[DFT-r2SCAN] near-interface N vacancy in Si3N4/Si(001), z = 3.7 Å into a-Si3N4 (z = 0 at interface 1), bonding neighbors: 3 Si (remark: one site in one model; shallow levels aren't counted): stable charge state at the Si VBM = 1 e, defect charge state with the Fermi level at the Si conduction band edge = -1 e
[DFT-HSE06] an N vacancy near the interface of Si4O5N2 on Si(001), 0.1 Å into the amorphous Si4O5N2 from interface 2, at a site bonded to 3 Si (remark: one site in one model; shallow levels aren't counted; the defect moves or rebonds away from this site; includes a wider rearrangement of the stack): stable charge state at the Si VBM = 1 e, defect charge state with the Fermi level at the Si conduction band edge = -1 e
[HISS] interstitial H in the SiO2/Si(110) interface region, 3.4 Å from interface 2 into the Si, q = +1: bonded to 2 Si, q = -1: bonded to 1 Si (remark: one site in one model; shallow levels aren't counted; its depth differs with its charge): stable charge state at the Si VBM = 1 e, defect charge state with the Fermi level at the Si conduction band edge = -1 e
[DFT-HSE06] Si dangling bond back-bonded to three Si atoms near the HfO2/Si(001) interface, at a depth of 0.6 Å in Si, measured from interface 1 between its upper (001) face and HfO2 (remark: one site in one model; shallow levels aren't counted; a nearby site is lower; a lower state of another sort isn't counted): stable charge state at the Si VBM = 1 e, defect charge state with the Fermi level at the Si conduction band edge = -1 e
[HISS] (001) silicon with a Si2N2O overlayer, Si dangling bond (backed by three Si, a centre of the Pb family) near the interface, d_int = 0.9 Å (in Si, from interface #1) (remark: one site in one model; shallow levels aren't counted): stable charge state at the Si VBM = 1 e, defect charge state with the Fermi level at the Si conduction band edge = -1 e
[DFT-r2SCAN] interstitial H near the interfaces of Hf0.5Zr0.5O2 over SiO2 on Si(001), 0.3 Å into the amorphous SiO2 from interface 4, the lower (001) face of Si against SiO2, bonded to 1 O at charge +1, bonded to 1 Si at charge -1 (remark: one site in one model; shallow levels aren't counted; its depth differs with its charge): stable charge state at the Si VBM = 1 e, defect charge state with the Fermi level at the Si conduction band edge = -1 e
[DFT-r2SCAN] Si dangling bond (backed by three Si) near the interface of HfO2/SiO2 on Si(001) (model 2), at a depth of 0.8 Å in Si, measured from interface 1 between its upper (001) face and SiO2 (remark: one site in one model; shallow levels aren't counted): stable charge state at the Si VBM = 0.00 e, defect charge state with the Fermi level at the Si conduction band edge = -1 e
[DFT-r2SCAN] interstitial H in the Al2O3/Si(001) interface region, 6.4 Å into the amorphous Al2O3 from interface 2, the lower (001) face of Si against Al2O3, bonded to 1 O at charge +1, bonded to 2 Al at charge -1 (remark: one site in one model; shallow levels aren't counted): stable charge state at the Si VBM = 1 e, defect charge state with the Fermi level at the Si conduction band edge = -1 e
[DFT-HSE06] interstitial H near the interface of ZrO2/SiO2 on Si(001), 1.0 Å into the Si from interface 1, the upper (001) face of Si against SiO2, bonded to 2 Si at charge +1, bonded to 1 Zr at charge -1 (remark: one site in one model; shallow levels aren't counted; its depth differs with its charge): stable charge state at the Si VBM = 1 e, defect charge state with the Fermi level at the Si conduction band edge = -1 e